Computed values

1. CdZnGe2O6 (R3): PBE volume 11.2 Å³ per atom
2. TaTi3C4 (Pm-3m, no. 221): r2SCAN Poisson's ratio (Hill average) 0.210, longitudinal speed of sound in a polycrystal 8.699 km/s, transverse speed of sound in a polycrystal 5.270 km/s, elastic Debye temperature 793.5 K
3. FeB-type YNi (Pnma), +1.12% shear strain between [010] and [001]: PBE density of states within about 0.2 eV of the Fermi level 0.751 states/eV per atom, energy relative to the unstrained cell 0.234 meV/atom, shear stress 0.421 GPa
4. ScVF6 (P-31m): PBE+D3(BJ) magnetic moment 0.25 μB per atom